Relaxed structures from a DFT study of interstitial H at the Cd core of the 30° Shockley partial in CdTe (F-43m)

They can include metastable forms and reference structures, such as a clean host or a free molecule. Learned potentials proposed many of the starting structures, and made any amorphous part.

The defect in the dipole's cell (Cd288HTe288, charge -1), relaxed in r2SCAN:
577
Lattice="24.8616 -22.7179 1.0841 23.4425 22.7179 -1.3517 0 0 18.5481" pbc="T T T"
Cd 33.181 11.88 -0.687
Te 14.397 10.817 -0.65
Te 30.515 10.907 -0.566
Te 19.806 7.063 -0.484
Te 27.882 7.108 -0.471
Cd 22.48 8.012 -0.452
Cd 30.541 8.079 -0.545
Te 22.471 10.857 -0.486
Cd 17.078 11.768 -0.542
Cd 25.147 11.815 -0.497
Te 17.112 14.628 -0.532
Te 25.166 14.654 -0.467
Cd 19.801 15.57 -0.467
Cd 27.843 15.629 -0.515
Te 19.866 18.419 -0.383
Te 27.89 18.461 -0.427
Cd 22.558 19.385 -0.374
Te 31.16 -0.399 -0.093
Cd 25.545 0.481 -0.123
Cd 17.448 0.376 -0.049
H 35.5 0.669 -0.028
Te 20.373 -4.239 0.132
Te 28.508 -4.197 0.091
Cd 23.033 -3.297 0.069
Cd 31.198 -3.255 0.151
Te 17.777 -8.023 0.341
Te 33.915 -8.011 0.263
Te 36.581 -4.133 0.304
Cd 15.048 -3.244 0.344
Cd 36.589 -7.02 0.373
Cd 12.42 -7.072 0.606
Cd 39.303 -3.265 0.613
Te 9.738 -8.023 0.718
Te 12.402 -4.275 0.687
Cd 7.132 -3.274 0.84
Te 47.572 -0.488 0.847
Te 39.429 -0.407 0.863
Cd 44.921 0.476 0.904
Te 7.225 -0.441 0.96
Cd 4.589 0.511 1.082
Cd 36.878 0.829 1.139
Te 4.861 3.344 1.321
Cd 7.585 4.262 1.335
Cd 39.922 4.369 1.301
Te 7.646 7.115 1.443
Te 39.923 7.183 1.389
Te 13.11 3.18 1.617
Te 37.225 3.565 1.59
Cd 10.365 7.985 1.56
Cd 34.54 8.136 1.596
Te 34.528 10.951 1.625
Te 15.756 7.034 1.742
Cd 13.064 11.797 1.654
Cd 15.77 4.167 1.787
Te 31.898 7.123 1.76
Cd 18.432 7.982 1.825
Cd 26.52 8.042 1.847
Te 18.435 10.839 1.783
Te 26.497 10.879 1.819
Cd 21.114 11.788 1.829
Cd 29.167 11.85 1.756
Te 29.175 14.679 1.795
Te 21.262 3.307 1.937
Te 29.301 3.316 1.943
Cd 31.937 4.291 1.858
Te 23.851 7.09 1.872
Te 21.145 14.636 1.851
Cd 23.826 15.596 1.854
Te 23.885 18.437 1.937
Cd 26.569 19.415 1.899
Cd 13.589 0.309 1.987
Cd 23.926 4.251 1.961
Cd 29.618 0.502 2.143
Te 26.952 -0.463 2.182
Cd 21.516 0.479 2.178
Te 18.879 -0.482 2.261
Cd 24.379 -18.432 2.432
Te 24.411 -4.234 2.389
Cd 27.083 -3.3 2.385
Te 21.698 -19.41 2.499
Te 24.464 -15.593 2.521
Cd 27.151 -14.635 2.498
Te 27.185 -11.789 2.525
Cd 29.873 -10.843 2.546
Te 21.797 -8.014 2.543
Te 29.889 -7.989 2.51
Cd 24.469 -7.07 2.489
Te 32.611 -4.174 2.486
Cd 19.015 -3.306 2.456
Cd 19.161 -14.612 2.612
Te 35.24 -11.864 2.634
Cd 21.824 -10.844 2.566
Cd 32.577 -7.042 2.576
Te 16.377 -4.283 2.627
Te 19.15 -11.791 2.658
Te 37.933 -8.05 2.687
Cd 16.424 -7.094 2.669
Cd 13.772 -10.851 2.836
Cd 35.342 -3.329 2.751
Te 13.757 -8.038 2.907
Cd 40.623 -7.123 2.857
Te 40.671 -4.263 2.912
Cd 8.41 -7.069 3.047
Cd 11.122 -3.276 3.032
Cd 43.383 -3.341 3.014
Te 8.437 -4.25 3.141
Te 43.535 -0.494 3.188
Cd 40.867 0.471 3.193
Te 11.182 -0.471 3.328
Te 35.718 -0.548 3.268
Cd 8.572 0.539 3.261
Te 3.252 -0.461 3.392
Cd 0.6 0.49 3.444
Te 41.154 3.287 3.594
Te 8.94 3.349 3.661
Cd 38.568 8.1 3.722
Cd 11.711 4.178 3.866
Te 11.692 7.046 3.902
Te 35.881 7.201 3.906
Cd 35.856 4.394 3.951
Te 14.4 10.824 3.987
Cd 33.177 11.877 3.954
Te 17.206 3.279 4.148
Cd 14.391 7.951 4.055
Cd 30.541 8.073 4.075
Te 22.469 10.861 4.149
Te 30.512 10.901 4.066
Cd 17.078 11.776 4.095
Cd 25.145 11.818 4.138
Te 17.11 14.635 4.092
Cd 27.842 15.63 4.119
Te 33.277 3.263 4.153
Cd 19.872 4.226 4.243
Te 19.807 7.074 4.156
Te 27.881 7.1 4.163
Cd 22.482 8.017 4.186
Te 25.164 14.657 4.168
Cd 19.799 15.576 4.168
Te 19.86 18.425 4.246
Te 27.89 18.462 4.206
Te 25.295 3.305 4.289
Cd 27.946 4.265 4.259
Cd 22.554 19.387 4.26
Te 14.9 -0.505 4.496
Te 22.893 -0.472 4.497
Te 30.87 -0.509 4.52
Cd 25.551 0.476 4.475
Cd 17.52 0.469 4.58
Te 25.694 -19.393 4.745
Cd 28.391 -18.435 4.727
Te 28.438 -4.254 4.717
Cd 23.035 -3.303 4.701
Cd 33.486 0.444 4.692
Cd 20.382 -18.448 4.825
Te 28.476 -15.591 4.813
Cd 31.177 -14.668 4.849
Cd 23.13 -14.649 4.845
Cd 25.827 -10.865 4.843
Te 25.812 -8.025 4.811
Cd 28.492 -7.096 4.818
Te 20.379 -4.256 4.772
Cd 31.126 -3.347 4.766
Te 20.454 -15.615 4.92
Te 23.148 -11.812 4.881
Te 31.201 -11.815 4.867
Te 33.91 -8.056 4.9
Cd 20.436 -7.083 4.865
Cd 15.028 -3.284 4.944
Cd 17.795 -10.865 4.986
Cd 33.902 -10.92 4.953
Te 17.774 -8.045 4.981
Te 15.117 -11.8 5.141
Cd 36.618 -7.191 5.052
Te 36.684 -4.342 5.055
Cd 12.419 -7.086 5.242
Te 12.394 -4.28 5.345
Cd 39.367 -3.386 5.283
Te 9.734 -8.024 5.359
Cd 7.134 -3.279 5.471
Te 47.552 -0.485 5.48
Cd 44.889 0.465 5.521
Te 39.676 -0.544 5.586
Te 7.239 -0.444 5.586
Cd 37.086 0.468 5.596
Cd 4.6 0.51 5.715
Cd 12.491 0.303 5.827
Cd 39.842 4.297 5.908
Te 4.868 3.343 5.956
Cd 7.597 4.251 5.993
Te 39.893 7.117 6.018
Te 7.646 7.105 6.088
Te 13.028 3.168 6.185
Te 37.21 3.273 6.16
Cd 10.369 7.955 6.243
Cd 34.532 8.126 6.232
Te 34.526 10.938 6.262
Cd 13.067 11.74 6.317
Cd 15.74 4.069 6.445
Cd 31.93 4.288 6.428
Te 15.732 6.965 6.382
Te 31.887 7.118 6.387
Te 18.424 10.817 6.416
Cd 29.162 11.848 6.386
Te 29.169 14.676 6.43
Te 23.851 7.087 6.506
Cd 18.399 7.953 6.465
Cd 26.518 8.042 6.476
Te 26.493 10.878 6.453
Cd 21.102 11.776 6.465
Te 21.139 14.627 6.483
Cd 23.821 15.593 6.489
Cd 26.57 19.414 6.533
Te 21.263 3.302 6.577
Te 29.292 3.304 6.583
Cd 23.925 4.247 6.597
Te 23.884 18.435 6.57
Te 26.857 -0.487 6.829
Cd 21.518 0.471 6.796
Cd 29.504 0.479 6.808
Te 18.882 -0.481 6.888
Te 24.385 -4.255 7.03
Cd 27.057 -3.321 7.023
Te 21.687 -19.422 7.134
Cd 24.368 -18.444 7.068
Cd 27.139 -14.655 7.134
Te 29.845 -8.036 7.144
Cd 24.449 -7.09 7.126
Te 32.492 -4.277 7.107
Cd 18.994 -3.309 7.073
Te 34.868 -0.484 7.092
Te 24.453 -15.606 7.157
Cd 19.13 -14.652 7.244
Te 27.165 -11.812 7.162
Cd 21.803 -10.866 7.202
Cd 29.852 -10.883 7.183
Te 21.778 -8.035 7.184
Cd 32.537 -7.128 7.205
Cd 35.168 -3.305 7.217
Te 35.236 -11.89 7.283
Te 19.13 -11.826 7.295
Cd 16.419 -7.085 7.296
Te 16.359 -4.278 7.256
Te 37.968 -8.118 7.374
Cd 13.768 -10.856 7.468
Te 13.755 -8.044 7.544
Cd 40.651 -7.171 7.516
Te 40.718 -4.315 7.605
Cd 8.403 -7.072 7.688
Cd 43.411 -3.357 7.669
Cd 11.084 -3.218 7.663
Te 8.421 -4.255 7.78
Te 43.595 -0.51 7.864
Cd 8.641 0.43 7.901
Cd 40.972 0.518 7.901
Te 3.251 -0.461 8.02
Cd 0.596 0.488 8.069
Te 11.231 -0.486 8.156
Te 41.148 3.327 8.229
Te 8.921 3.284 8.309
Cd 38.564 8.087 8.341
Cd 11.695 4.031 8.525
Cd 35.87 4.309 8.452
Te 35.894 7.133 8.509
Te 11.699 6.945 8.556
Te 14.408 10.784 8.64
Cd 33.176 11.872 8.589
Cd 14.376 7.915 8.689
Cd 30.526 8.077 8.695
Te 30.507 10.905 8.697
Cd 17.084 11.748 8.738
Te 17.195 3.225 8.796
Te 33.246 3.344 8.789
Te 19.802 7.058 8.788
Te 27.87 7.103 8.798
Cd 22.476 8.006 8.819
Te 22.465 10.853 8.784
Cd 25.14 11.814 8.773
Te 17.128 14.607 8.754
Te 25.16 14.654 8.803
Cd 19.811 15.561 8.811
Cd 27.836 15.632 8.752
Te 27.886 18.464 8.844
Te 25.287 3.305 8.929
Cd 19.846 4.205 8.875
Cd 27.938 4.27 8.889
Te 19.883 18.41 8.897
Cd 22.572 19.383 8.903
Te 14.868 -0.558 8.967
Te 22.843 -0.484 9.144
Cd 25.485 0.476 9.122
Te 30.801 -0.505 9.169
Cd 17.454 0.369 9.225
Cd 33.388 0.553 9.23
Cd 23.013 -3.315 9.338
Te 25.691 -19.396 9.38
Cd 28.389 -18.44 9.36
Te 25.801 -8.033 9.449
Te 20.353 -4.257 9.403
Te 28.415 -4.262 9.358
Cd 31.098 -3.34 9.393
Cd 20.389 -18.443 9.459
Te 28.471 -15.595 9.45
Cd 23.13 -14.652 9.481
Cd 31.169 -14.666 9.484
Te 23.142 -11.817 9.517
Te 31.202 -11.814 9.505
Cd 25.821 -10.872 9.481
Te 33.91 -8.044 9.537
Cd 20.42 -7.083 9.501
Cd 28.481 -7.105 9.455
Te 36.619 -4.235 9.549
Te 20.451 -15.611 9.555
Cd 17.787 -10.869 9.617
Cd 33.903 -10.905 9.586
Te 17.759 -8.049 9.613
Cd 36.6 -7.105 9.641
Cd 15.048 -3.25 9.618
Te 15.11 -11.813 9.771
Cd 12.417 -7.079 9.879
Cd 39.324 -3.398 9.905
Te 9.736 -8.031 9.993
Te 12.401 -4.282 9.96
Cd 7.128 -3.272 10.114
Te 47.585 -0.49 10.128
Te 39.596 -0.523 10.198
Te 7.223 -0.439 10.234
Cd 44.936 0.473 10.187
Cd 4.585 0.509 10.352
Te 4.858 3.342 10.594
Cd 7.583 4.257 10.609
Cd 39.922 4.363 10.571
Cd 37.213 0.752 10.73
Te 7.643 7.11 10.719
Te 39.908 7.171 10.659
Te 37.217 3.506 10.837
Cd 10.363 7.977 10.835
Cd 34.551 8.093 10.833
Te 13.112 3.178 10.893
Te 34.533 10.915 10.884
Cd 13.067 11.769 10.938
Te 15.758 7.026 11.028
Te 31.879 7.165 11.019
Cd 29.156 11.86 11.013
Cd 15.774 4.16 11.067
Cd 31.903 4.352 11.074
Te 23.846 7.084 11.145
Cd 18.435 7.973 11.103
Cd 26.512 8.041 11.117
Te 18.438 10.83 11.067
Te 26.491 10.878 11.089
Cd 21.117 11.781 11.106
Te 21.15 14.629 11.131
Te 29.17 14.687 11.062
Cd 23.83 15.593 11.131
Te 21.257 3.299 11.214
Te 29.284 3.317 11.216
Cd 23.92 4.243 11.24
Te 23.89 18.434 11.217
Cd 26.574 19.414 11.176
Cd 13.594 0.307 11.262
Te 34.877 -0.522 11.431
Cd 29.421 0.489 11.437
Te 18.879 -0.489 11.542
Te 26.799 -0.494 11.468
Cd 21.518 0.471 11.468
Cd 24.374 -18.441 11.706
Te 24.372 -4.258 11.666
Te 32.493 -4.258 11.734
Cd 19.013 -3.313 11.733
Cd 27.042 -3.324 11.663
Te 21.69 -19.414 11.774
Te 24.455 -15.603 11.795
Cd 27.142 -14.653 11.773
Te 27.167 -11.81 11.8
Cd 21.808 -10.859 11.839
Cd 29.856 -10.88 11.821
Te 21.775 -8.031 11.817
Te 29.847 -8.03 11.781
Cd 24.445 -7.091 11.764
Cd 32.537 -7.119 11.844
Cd 35.192 -3.381 11.828
Cd 19.151 -14.626 11.882
Te 35.238 -11.873 11.91
Te 19.134 -11.805 11.931
Cd 16.422 -7.103 11.941
Te 16.375 -4.291 11.902
Te 37.952 -8.081 11.965
Cd 13.769 -10.863 12.102
Cd 40.642 -7.157 12.147
Te 13.754 -8.05 12.177
Te 40.7 -4.295 12.223
Cd 8.406 -7.064 12.316
Cd 43.407 -3.36 12.297
Cd 11.123 -3.275 12.304
Te 8.436 -4.246 12.413
Te 43.582 -0.51 12.493
Cd 8.574 0.54 12.534
Cd 40.959 0.506 12.521
Te 11.184 -0.471 12.6
Te 3.26 -0.462 12.669
Cd 0.611 0.492 12.723
Te 41.154 3.317 12.881
Te 8.941 3.351 12.936
Cd 38.579 8.112 12.996
Cd 11.713 4.18 13.141
Cd 35.863 4.395 13.201
Te 11.693 7.048 13.18
Te 35.894 7.2 13.165
Cd 33.183 11.88 13.201
Cd 14.39 7.956 13.338
Cd 30.511 8.119 13.327
Te 14.399 10.831 13.28
Te 30.506 10.937 13.329
Te 17.209 3.277 13.428
Te 33.245 3.384 13.395
Te 19.811 7.07 13.435
Te 27.872 7.103 13.436
Te 22.474 10.857 13.427
Cd 17.083 11.77 13.378
Cd 25.149 11.817 13.414
Te 17.116 14.63 13.391
Te 25.168 14.655 13.445
Cd 19.807 15.568 13.449
Cd 27.845 15.628 13.395
Cd 33.338 0.581 13.537
Cd 19.876 4.223 13.524
Cd 27.94 4.267 13.532
Cd 22.486 8.013 13.463
Te 19.87 18.417 13.535
Te 27.893 18.461 13.483
Cd 22.562 19.384 13.542
Te 25.291 3.304 13.573
Te 14.903 -0.504 13.773
Te 22.888 -0.472 13.8
Te 30.775 -0.497 13.758
Cd 25.543 0.479 13.822
Cd 17.526 0.467 13.862
Te 25.696 -19.391 14.02
Cd 28.394 -18.434 14.002
Te 28.418 -4.254 13.993
Cd 23.037 -3.304 13.99
Cd 31.099 -3.327 14.025
Cd 20.396 -18.437 14.103
Te 28.478 -15.59 14.089
Cd 31.18 -14.666 14.125
Cd 23.133 -14.647 14.119
Te 31.205 -11.813 14.144
Cd 25.824 -10.867 14.117
Te 25.803 -8.027 14.085
Cd 20.437 -7.082 14.144
Cd 28.481 -7.097 14.09
Te 20.38 -4.256 14.052
Te 20.453 -15.606 14.194
Te 23.144 -11.811 14.155
Cd 33.908 -10.913 14.227
Te 33.913 -8.046 14.171
Te 36.641 -4.248 14.161
Cd 15.03 -3.283 14.217
Cd 17.798 -10.861 14.262
Te 17.774 -8.043 14.257
Cd 36.609 -7.121 14.265
Te 15.118 -11.791 14.414
Cd 12.422 -7.083 14.511
Cd 39.342 -3.36 14.539
Te 9.737 -8.021 14.622
Te 12.397 -4.277 14.617
Cd 7.136 -3.277 14.745
Te 39.569 -0.492 14.828
Te 47.572 -0.488 14.764
Cd 44.921 0.476 14.823
Te 7.244 -0.442 14.86
Cd 4.606 0.514 14.992
Cd 12.492 0.304 15.1
Te 4.872 3.347 15.232
Cd 39.896 4.343 15.221
Cd 7.602 4.259 15.267
Te 39.91 7.158 15.299
Cd 37.118 0.692 15.361
Te 7.651 7.114 15.365
Te 13.029 3.17 15.459
Te 37.202 3.461 15.522
Cd 10.374 7.972 15.518
Cd 34.536 8.163 15.476
Te 34.53 10.973 15.52
Te 31.875 7.208 15.64
Cd 13.056 11.811 15.584
Te 34.751 -0.657 15.682
Cd 15.74 4.074 15.72
Cd 31.881 4.401 15.681
Te 15.734 6.971 15.661
Cd 18.402 7.954 15.742
Te 18.429 10.817 15.698
Te 26.499 10.881 15.731
Cd 21.108 11.775 15.742
Cd 29.168 11.851 15.67
Te 29.174 14.679 15.707
Te 23.857 7.091 15.786
Cd 26.525 8.046 15.758
Te 21.145 14.626 15.766
Cd 23.826 15.591 15.767
Cd 26.574 19.413 15.811
Te 21.27 3.306 15.859
Te 29.3 3.301 15.852
Cd 23.932 4.252 15.884
Te 23.889 18.433 15.851
Te 26.947 -0.458 16.14
Cd 21.524 0.477 16.098
Te 18.888 -0.475 16.173
Cd 29.625 0.48 16.179
Cd 24.378 -18.436 16.344
Te 24.415 -4.234 16.313
Cd 27.088 -3.295 16.319
Te 21.696 -19.411 16.412
Te 24.458 -15.598 16.432
Cd 27.144 -14.647 16.409
Te 27.168 -11.803 16.437
Te 29.842 -8.027 16.417
Cd 24.467 -7.071 16.408
Te 32.474 -4.272 16.366
Cd 35.177 -3.442 16.439
Cd 19.001 -3.303 16.352
Cd 19.151 -14.627 16.524
Cd 29.855 -10.875 16.457
Cd 21.819 -10.849 16.48
Te 21.796 -8.018 16.461
Cd 32.531 -7.13 16.476
Te 16.364 -4.269 16.532
Te 35.24 -11.869 16.561
Te 19.145 -11.803 16.572
Te 37.932 -8.034 16.626
Cd 16.427 -7.074 16.571
Cd 13.776 -10.837 16.743
Te 13.761 -8.027 16.817
Cd 40.631 -7.133 16.787
Te 40.678 -4.27 16.871
Cd 43.391 -3.353 16.936
Cd 11.085 -3.216 16.936
Cd 8.409 -7.073 16.956
Te 8.424 -4.255 17.053
Te 43.572 -0.505 17.125
Cd 8.641 0.434 17.176
Cd 40.943 0.498 17.184
Te 3.26 -0.462 17.297
Te 11.23 -0.484 17.429
Cd 0.609 0.493 17.354
Te 41.169 3.321 17.515
Te 8.923 3.289 17.583
Cd 38.6 8.139 17.632
Cd 11.696 4.039 17.798
Te 11.701 6.955 17.828
Te 35.9 7.288 17.79
Cd 33.731 0.748 17.923
Cd 35.87 4.496 17.863
Te 33.244 3.507 17.993
Cd 14.372 7.943 17.955
Te 17.195 3.231 18.069
Te 14.864 -0.553 18.239
Te 25.306 3.31 18.209
Cd 19.846 4.212 18.151
Cd 27.959 4.277 18.159
Te 22.891 -0.465 18.428
Cd 28.396 -18.431 18.635
Te 25.698 -19.39 18.657
Cd 20.401 -18.428 18.739
Te 28.478 -15.585 18.725
Te 25.841 -7.997 18.725
Cd 28.522 -7.048 18.738
Te 20.465 -15.596 18.833
Cd 31.175 -14.65 18.76
Cd 23.143 -14.633 18.757
Te 23.163 -11.796 18.793
Te 31.21 -11.796 18.78
Cd 25.842 -10.84 18.757
Cd 20.44 -7.064 18.778
Cd 33.908 -10.878 18.864
Cd 17.81 -10.84 18.896
Te 15.131 -11.766 19.049
